- PdTeO₃ [P2₁/m, #11], atomically thin sheet, 2 monolayers: r²SCAN+rVV10 me* 1.39 m_e
- ZnHg2SeTe2 [C2]: AM05 me* 0.30 m_e
- HfSnO₄ [Pnc2, #30]: DFT (PBEsol) me* 0.42 m_e
- Li3Lu3Se5S [Cm]: DFT (r2SCAN) (remark: doubtful) me* 0.43 m_e
- NbVO₅ [P2₁/m, #11]: N12 me* 2.31 m_e
- CrAlSe₃ [P2₁/m, #11], atomically thin sheet, 2 monolayers: rVV10 me* 0.87 m_e
- BeCd2Te3 [Cmc21]: GLLB-SC me* 0.13 m_e
- Cd₅HgS₃Te₂Se [Cm, #8]: DFT (PBEsol) (remark: doubtful: the gap is so narrow that the bands may be inverted) me* 0.05 m_e
- BiSbSeTe₂ [R3m, #160], atomically thin sheet, 1-layer slab: rSCAN me* 0.12 m_e
- Ba₃SrO₃ [R3m, #160]: N12 (remark: doubtful: the gap is so narrow that the bands may be inverted) me* 0.29 m_e
- SnGeTe₂S₂ [C2, #5]: DFT (PBEsol) me* 0.28 m_e
- Y₄Ag₄SeS₃Te₄ [Cm, #8]: DFT (r2SCAN) me* 0.61 m_e
- nickelous chloride [P6₃mc, #186]: HISS (remark: doubtful) me* 1.53 m_e
- BaCdOPo [P6₃mc, #186]: DFT (PBEsol) me* 0.10 m_e
- Cs3Rb2AuBi2 [R-3m]: DFT (r2SCAN) me* 0.18 m_e
- CsLiSeO4 [F-43m]: DFT (LDA) me* 0.61 m_e
- BiSb₃Se₈ [P1, #1]: MS-PBEl me* 0.21 m_e
- RbLiBr2 [Immm]: DFT (r2SCAN) me* 0.39 m_e
- Sr₂Na₄Se₃S [Cm, #8]: PBEsol+D3(BJ) me* 0.23 m_e
- BeCdGe2As4 [I-4]: LMBJ me* 0.24 m_e
- Zr₄Se₂TeS₅ [Cm, #8]: vdW-DF-cx me* 0.55 m_e
- TiSnPtS₆ [Cm, #8], atomically thin sheet, 2 monolayers: DFT (LDA) (remark: doubtful) me* 2.25 m_e
- zinc pyroarsenate [P1̄, #2]: DFT (r2SCAN) me* 0.32 m_e
- MgZnAgF₅ [Cmc2₁, #36]: DFT (r2SCAN) me* 0.52 m_e